First-principles data

According to r2SCAN, Bi on Zn's site in MgZnO2 (Pmc21) (an ordered alloy) has an unpaired electron count at charge +3 of 0.0, an unpaired electron count at charge +2 of 1, an unpaired electron count at charge +1 of 0.0 and a μ_Bi in the PAW sphere at defect charge state q = +2 of 0.07 μ_B.